compound  symmetry  theory  remark  result
NaNb2TeSe3  P3m1  r2SCAN+rVV10  the magnetic order is undecided  net magnetic moment μ 0.00 Bohr magnetons per atom
LaV₃O₉  P2₁/m, No. 11  HSE  -  net magnetic moment μ 0.00 Bohr magnetons per atom
half-Heusler CePdBi  -  r2SCAN+rVV10  the magnetic order is undecided  largest local moment 0.98 μ_B; μ_0M_s 0.00 T; magnetic energy difference ΔE = E_other − EFM (lowest-energy other order) 0.0 meV per magnetic atom
(010) Ti₅Sn surface  Cmmm, No. 65  RPBE  on the Ti side of (010), nearest to Ti  dissociative adsorption barrier of gas-phase CO₂ (RPBE) 0.089 eV